{"compound": "ordered K2Te0.75Se0.25", "space_group": "Pm-3m", "method": "HSE06@PBE", "theoretical direct band gap [eV]": 2.786}